wurtzite BeO in P63mc, vacancy of Be, in its lowest form at each charge by HSE06 (remark: not checked against measurements) → transition level above valence band (-1/-2) 2.41 eV, pressure coefficient of the transition level's height above the valence band (-1/-2) 12 meV/GPa, pressure coefficient of the transition level's depth below the conduction band (-1/-2) 38 meV/GPa
(0001) LaF₃, reaction La(THF)* + 3 F* → La vacancy + LaF3(THF)(g) at a top La atom (originally bonded to 9 F), 1.33 nm² surface cell by rev-vdW-DF2//r²SCAN+rVV10 (remark: not checked against measurements) → desorption energy of the etch product 5.16 eV
MoSi2 in I4/mmm, dissolved Zn, rich limits set by the pure elements or spontaneous vacancies, ignoring other compounds by optB86b-vdW on r²SCAN geometries (remark: the same calculation in r2SCAN missed its lab check; may not be converged with the cell's size; this route is in doubt) → equilibrium activation energy of diffusion by Si vacancies, from its most stable site (Mo-rich) 2.42 eV, equilibrium activation energy of diffusion by Si vacancies, from its most stable site (Si-rich) 3.10 eV
free-standing Hf₀.₅Zr₀.₅O₂ slab (parent phase: tetragonal P42/nmc, orientation: (110), cation layers: 4), 2 O replaced (2 F for each) per 26 Å² surface cell per side, layer-by-layer Hf/Zr ordering, indices of the 3.6 × 3.6 × 5.2 Å bulk cell by one-shot HSE06 on r²SCAN+rVV10 orbitals and geometries (remark: not checked against measurements) → energy of the crystal that it was cut from relative to the bulk monoclinic (P21/c) phase 125.9 meV per cation
LaNi₂In in Pmma, r2SCAN-optimized geometry with lattice parameters b < a < c by LAK + Boltzmann transport with a constant mean free path (remark: the same calculation in r2SCAN missed its lab check) → apparent carrier density from the size of the mean Hall coefficient at 295 K 25.5 ×10²² cm⁻³, Hall mobility at 295 K per nm of mean free path 0.141 cm²/(V s)
the reaction Cu(hfac)(vtms)* → Cu(hfac)* + vtms* on Al-terminated θ-CuAl2(001) precovered with 5.5 CH3 per nm², 1.83 nm² cell, hfac: hexafluoroacetylacetonate, vtms: vinyltrimethylsilane, SiC5H12 by harmonic transition-state theory on optB88-vdW//rev-vdW-DF2 (remark: the same calculation in rev-vdW-DF2 missed its lab check on clean surfaces' barriers; the saddle has no imaginary mode on a rigid slab; the surface itself rearranges; the layer rearranges into a higher form than its reference, and a lower one may exist; may be too fast, as any rise to the separated fragments isn't counted; further bonds break past the saddle) → log10 of the reaction probability per collision from the gas (300 °C, if the layer doesn't block it) 0.0
amorphous InGaZnO₄ quenched at 3 K/ps, Zn atom (bonded to 4 O; 3.82 Å from the defect) (the higher in shift of 2 such) at an O vacancy holding two H (charge 0; as two H on metals; the missing O was bonded to 2 In, 1 Ga and 1 Zn; nearest metals Ga at 1.7 Å, Zn at 2.0 Å, In at 2.2 Å, In at 2.6 Å and Zn at 3.3 Å) by r²SCAN (remark: not checked against measurements; a learned potential made the glass; with the core hole its sign may differ) → initial-state Zn 1s binding-energy shift (relative to its element's mean in the defect-free film) 0.44 eV, initial-state Zn 1s binding-energy shift (relative to the same atom without the defect) -0.04 eV
elementary step CH₂NCH* + * → CHNCH* + H* on CoSi₂(111) with Si termination by harmonic transition-state theory on RPBE//rev-vdW-DF2 → log10 of the forward rate constant in s⁻¹ (200 °C) 9.9, log10 of the forward rate constant in s⁻¹ (300 °C) 10.5, log10 of the forward rate constant in s⁻¹ (400 °C) 10.9, log10 of the backward rate constant in s⁻¹ (300 °C, per site at unit coverages) 9.3
the gas-phase ion-pair formation e⁻ + Si(nPr)(OMe)3 → Si(OMe)3⁻ + nPr⁺ (rearranged) + e⁻ by B2GP-PLYP-D3(BJ)//ωB97X-D3(BJ) (remark: not checked against measurements) → thermochemical threshold energy at 0 K 9.81 eV
reaction C6H6* → CHCHCHCHCHCH* on Al-terminated γ-TiAl(110) by optB88-vdW//rev-vdW-DF2 (remark: not checked against measurements) → reaction energy (each species adsorbed separately) 0.57 eV
beta-Si₃N₄, Y dopant on a Si site, lowest-energy configuration for each charge state by DD-r²SCAN (remark: not checked against measurements) → transition level above valence band (+1/0) 1.07 eV, pressure coefficient of the transition level's height above the valence band (+1/0) 57 meV/GPa, pressure coefficient of the transition level's depth below the conduction band (+1/0) -43 meV/GPa
clean Mo(110) surface, reaction Mo(PhEt)2 → Mo(PhEt)* + PhEt* (Mo(PhEt)2 = bis(ethylbenzene)molybdenum) at a full inhibitor layer of pyridine (bound by pyridine → C5H4N* + ½ H2; 4.6 per nm²), 1.54 nm² periodic slab, gas held at 10 Pa by transition-state theory on optB88-vdW//r²SCAN+rVV10 (remark: not checked against measurements; a structure isn't fully relaxed; a surface atom is drawn up, over an unknown barrier; from a constrained structure, not a true saddle; with estimated vibrations) → log10 of the rate constant of the reaction from the adsorbed state in s⁻¹ (250 °C) -51.1